{"formula": "Ba8In6O17 (barium indium oxide)", "sg": "C2/m, no. 12", "xc": "DFT-r2SCAN", "remark": "has imaginary modes; without LO-TO splitting", "top optical phonon [cm⁻¹]": 732}